compound & symmetry & functional & volume [Å³ per atom] \\
\hline
wurtzite MgSe & P63mc & PET-OMAD-S (machine-learned potential) & 26.1 \\